Calculations on the Mo(Ga) defect in α-gallium(III) nitride (ground-state structure at each charge state q) with DFT-HSE06 (remark: not checked against measurements) yield a change in formation energy at a hydrostatic volume change of -1.5% (charge +3, Fermi level at the valence band top) of 143 meV, a change in formation energy at a hydrostatic volume change of +1.5% (charge +3, Fermi level at the valence band top) of -141 meV, a change in formation energy at -2% biaxial strain in the (001) plane (charge +3, Fermi level at the valence band top) of 526 meV, a change in formation energy at +2% biaxial strain in the (001) plane (charge +3, Fermi level at the valence band top) of -118 meV, a change in formation energy at -1% strain under uniaxial stress along [100] in the most favourable orientation (charge +3, Fermi level at the valence band top) of 200 meV and a change in formation energy at +1% strain under uniaxial stress along [100] in the most favourable orientation (charge +3, Fermi level at the valence band top) of 18 meV.